Simulation summary

Within DFT-PBEsol, PtAuSn6Ge2 (space group P1) is found to have a volume of 22.6 Å³ per atom.